Calculated properties

formula & symmetry & system & functional & remark & result & lab value \\
\hline
CsTlBa$_2$V$_2$O$_8$ & P2$_1$ & - & r2SCAN, harmonic & - & lowest Γ-point optical phonon frequency (r2SCAN, negative if imaginary) 32 1/cm; r2SCAN maximum zone-center phonon frequency without the nonanalytic correction 869 1/cm; r2SCAN frequency of the softest cell-doubling mode (imaginary shown as negative) 26 1/cm; largest-magnitude imaginary frequency in the r2SCAN phonon spectrum (shown as negative, 0 if none) 0 1/cm; ω$_{max}$ (r2SCAN) 894 1/cm; mean phonon wavenumber at the r²SCAN level 302 1/cm & - \\
Sr$_2$LaCu$_3$O$_7$ & Pmmm & - & r2SCAN, with independent particles & - & film extinction coefficient at 193 nm 0.51; 193 nm refractive index (RI) of the film 1.91; thickness for OD 3 at 193 nm 206 nm & - \\
LiMnAg & P4/nmm & - & r2SCAN meta-GGA & - & shear elastic modulus 18 GPa; tensile modulus 47.6 GPa & - \\
Tl$_2$GaGe$_2$Si$_2$BO$_{12}$ & I$\bar{4}$ & - & r2SCAN meta-GGA & - & shear elastic modulus 28 GPa; tensile modulus 73 GPa & - \\
Sr2PtAu & Fm-3m & - & r2SCAN+rVV10 & - & B$_0$ 56 GPa & - \\
Cs2NiTe2 & Pbam & - & HSE06 hybrid DFT & - & theoretical band gap 1.86 eV & - \\
YTcRu & Ima2 & (110) surface & r2SCAN meta-GGA & - & surface formation energy 1.83 J m⁻² & - \\
arsenopyrite iron arsenic sulfide & - & - & r2SCAN+rVV10 & - & crystal density 6.39 g/cm^3; ΔE vs. competing phases -36 meV per atom; cohesive energy (E$_{coh}$) 4.09 eV per atom & density = 6.07 g/cm³ (arsenopyrite, specific gravity) \\
Y$_4$Cr$_2$NbSbO$_{14}$ & P222$_1$ & - & r2SCAN+U & the magnetic order is undecided & net magnetization 0.27 μB/atom & - \\
Mn2HF3 & P4/nmm & - & r2SCAN+U & - & mean atomic volume 10.9 A^3/atom & - \\
Sc2Ti5O13 & C2/c & - & r2SCAN meta-GGA & - & B$_0$ 199 GPa & - \\
δ-dinickel silicide & - & - & r2SCAN, with independent particles & - & film extinction coefficient at 365 nm 1.99; 365 nm refractive index (RI) of the film 2.26 & - \\
Cu$_2$ZnS$_6$(102) slab & Pnnm & - & r2SCAN+rVV10 & - & workfunction 5.31 eV & - \\
La$_2$AgAuO$_6$ & C2/m & - & r2SCAN meta-GGA & - & B$_0$ 115 GPa & - \\
Ti$_3$InO & Pm$\bar{3}$m & - & r2SCAN meta-GGA & - & mean atomic volume 14.9 A^3/atom & - \\
LiSr(CN$_2$)(OCN) & Cmcm & - & r2SCAN meta-GGA & - & B$_0$ 43 GPa & - \\